KZrNO5 in C2/c / r2SCAN+D3(BJ)-ATM / mean electron mass 0.98 electron masses
VMo in Pm-3m, periodic 1/1 multilayer / r2SCAN meta-GGA (remark: doubtful: two programs disagree under PBEsol) / resistivity at 300 K 5.8 μΩ cm
Cr4N in Cmmm / AM05 / volume 10.1 Å³ per atom
Zr4NiCu in Cmmm, on the lattice of Zr4PdCu / DFT (PBEsol) / density of states within about 0.2 eV of the Fermi level 0.807 states/eV per atom
HfTi3N4 in Pmmm / r2SCAN meta-GGA / lattice constant a 3.063 Å / lattice constant b 4.318 Å / lattice constant c 6.111 Å / density 7.768 g/cm³ / mean distance to the nearest neighbour 2.128 Å
Ra3SrS4 in Cmmm / mBJ (remark: doubtful) / hole mass (harmonic mean over directions) 0.857 m_e
AgAlTe2 in P3m1 / LC-ωPBE / theoretical band gap 4.84 eV [experiment: AgAlTe2 (I-42d): band gap 2.27 eV]
Ti6C3N2 in C2/m / HSE06 hybrid DFT / energy of formation -1.38 eV per atom
LaYAl2 in P4/mmm / rMS-RPBEl (remark: doubtful) / mean Fermi velocity 4.586 10⁵ m/s
Cd2HgZn3S6 in P3m1 / vdW-DF-C09 / mean electron mass 0.12 electron masses
AlSb in P42/mnm / DFT (PBEsol) / energy of formation -0.04 eV per atom [experiment: AlSb (F-43m): formation enthalpy -50.2 kJ/mol, or -0.26 eV/atom]
FrICl2 in R-3m / DFT (PBEsol) / static permittivity 8.3